r²SCAN+rVV10 gives PoTe5Y4 (F222, no. 22) a density of 5.71 g/cm³, an energy above competing phases of 1 meV/atom and a cohesive energy of 4.86 eV/atom.
DFT-PBEsol gives Ca5Ge3La (P3m1, no. 156) a density of 3.41 g/cm³ and a states at Fermi level of 0.54 per eV per atom.
DFT (r2SCAN) predicts that SZn (R3m, no. 160) has a density of 4.13 g/cm³, an energy above competing phases of -599 meV/atom and a cohesive energy of 3.19 eV/atom. Experimentally, SZn (phase not stated) has a cohesive energy of 3.19 eV per atom (four-coordinate structure). Experimentally, SZn (wurtzite, P63mc) has a density of 4 g/cm³ (specific gravity).
DFT (r2SCAN) gives Al3Hf3N (Fd-3m, no. 227) a density of 9.41 g/cm³, an energy above competing phases of 37 meV/atom, a cohesive energy of 5.82 eV/atom and a states at Fermi level of 0.41 per eV per atom.
r²SCAN+rVV10 gives CaSn2O3 (Pnma) a density of 5.03 g/cm³, an energy above competing phases of 114 meV/atom and a cohesive energy of 4.98 eV/atom.
r²SCAN+D4 predicts that GeLiSSe (P-1, no. 2) has a density of 3.56 g/cm³ and an energy above competing phases of 23 meV/atom.
DFT (r2SCAN) gives Ge3O8Si (P2_1/c, no. 14) a density of 5.81 g/cm³, an energy above competing phases of 48 meV/atom and a cohesive energy of 5.32 eV/atom.
DFT (r2SCAN) gives Nb4NiTl2W2 (I4/mmm, no. 139) a density of 11.90 g/cm³, an energy above competing phases of 220 meV/atom, a cohesive energy of 5.47 eV/atom and a states at Fermi level of 0.54 per eV per atom.
hybrid DFT (HSE06) gives As4Cu4S3SeSi4 (Pm, no. 6) (spin-unpolarized) a density of 4.43 g/cm³.
r²SCAN+rVV10 gives CaO4Ru (Pbcn, no. 60) a density of 4.40 g/cm³, an energy above competing phases of 12 meV/atom and a cohesive energy of 5.24 eV/atom.
r²SCAN+U predicts that La6O13Zn4 (Ima2, no. 46) has a density of 6.71 g/cm³.
DFT (r2SCAN) predicts that C8Ge7V14 (P-6m2, no. 187) has a density of 6.51 g/cm³, an energy above competing phases of 28 meV/atom, a cohesive energy of 5.78 eV/atom and a states at Fermi level of 0.65 per eV per atom.
DFT (r2SCAN) gives Be2Y (Fd-3m, no. 227) a density of 3.89 g/cm³, an energy above competing phases of 220 meV/atom, a cohesive energy of 3.83 eV/atom and a states at Fermi level of 0.35 per eV per atom.
DFT (r2SCAN) gives HfNiPd (P4/nmm, no. 129) a density of 12.34 g/cm³, an energy above competing phases of 85 meV/atom, a cohesive energy of 5.62 eV/atom and a states at Fermi level of 0.67 per eV per atom.
DFT (r2SCAN) predicts that Sb2SiV4 (I4/mcm, no. 140) has a density of 6.66 g/cm³, an energy above competing phases of 8 meV/atom, a cohesive energy of 4.46 eV/atom and a states at Fermi level of 0.63 per eV per atom.
r²SCAN+rVV10 predicts that Al4B6O15 (P2_1, no. 4) has a density of 3.04 g/cm³, an energy above competing phases of 98 meV/atom and a cohesive energy of 6.63 eV/atom.